Simulation summary

Mg2ZnSSe2 (Cmc21) / HISS+SOC / theoretical bandgap 3.9 eV
tetragonal MnGaSn(0 0 1) (No. 139), 6.1 Å film / DFT (PBEsol) (remark: doubtful) / electronic DOS in a window of about ±0.2 eV centered on the Fermi energy 0.920 states/eV per atom / degree of spin polarisation around EF 4.27 %
SiGe (P21/m), neutral Si vacancy (next to 2 Ge and 2 Si), 48-atom cell / DFT-LDA / theoretical HOMO-LUMO energy gap ΔEHL 0.000 eV
tetragonal Sc5SiSe4 (No. 87) / DFT (PBEsol) / electronic DOS in a window of about ±0.4 eV centered on the Fermi energy 0.461 states/eV per atom / Hill shear modulus 51.39 GPa / Hill-averaged Young's modulus 128.9 GPa / second-order elastic constant C11 180.1 GPa / second-order elastic constant C12 49.74 GPa / second-order elastic constant C13 26.92 GPa
FeCr2Se4 (C2/m), (110) surface, 13.6 Å film / hybrid DFT (HSE06) (remark: doubtful: it includes the strain energy of another functional's geometry) / γ_surf 0.2 J m⁻²
tetragonal Co4NiAl5 (No. 123) / DFT (PBEsol) / unit-cell parameter a 2.811 angstrom / c 14.37 angstrom / volumetric mass density 6.279 g cm⁻³ / mean nearest-neighbour distance 2.449 angstrom / shortest interatomic distance 2.443 angstrom
orthorhombic CsGaBr4 (No. 62) / AM05 / formation enthalpy -1.4 eV/atom
orthorhombic Al7P2As5 (No. 44), V(P)[0], 28-atom cell / DFT (r2SCAN) / total spin moment ms of the cell 1 μ_B / largest local spin magnetic moment μ_spin 0.104 μ_B